First-principles data

According to PBEsol on HSE06 geometries, Be on the Si site in alpha-quartz silicon dioxide (charge -1, spin 1/2, about C1 symmetry, nucleus: O with 1 Si at 1.61 Å and 1 Be at 1.65 Å, with the most spin) (remark: the sign means little, as η is near 1) has an e²qQ/h for ¹⁷O of 6.95 MHz.
At the r²SCAN on HSE06 geometries level, Sn on the Hf site in baddeleyite-type hafnia (charge -1, spin 1/2, about C1 symmetry, nucleus: O with 3 Hf at 2.11 to 2.18 Å, 2.51 Å from the atom with the most spin) (remark: this charge is never the stable one) shows an e²qQ/h for ¹⁷O of 1.05 MHz and a local spin population from Voronoi analysis of 0.050 electrons.